amorphous In-Ga-Zn oxide (In:Ga:Zn = 2:1:2), Zn atom (bonded to 4 O at 1.91 to 2.02 Å), defect-free, quenched sample 2 by LAK on r²SCAN geometries (remark: such values missed their lab check; a learned potential made the glass) => quadrupole coupling C_Q of ⁶⁷Zn 26.3 MHz
*WOCl2 → *WCl2 + *O over W(110) by RPBE//rev-vdW-DF2 (remark: this method puts whole depositions too far uphill) => reaction energy (each species adsorbed separately) -0.72 eV
gas-phase dissociative ionization e⁻ + MoCpH(CO)2 → MoH(CO)2⁺ + Cp + 2 e⁻ by ωB97M-V//ωB97X-D3(BJ) (remark: not checked against measurements; a ground state's spin is unsure) => thermochemical threshold energy at 0 K 11.63 eV
sinoite (Si2N2O), C_N–v_O pair, charge +1, atom: N with 3 Si at 1.65 to 1.77 Å, 2.7 Å from the defect by PBEsol ΔSCF on r²SCAN geometries (remark: such values missed their lab check) => core-level N 1s binding-energy shift (relative to the perfect crystal) 1.48 eV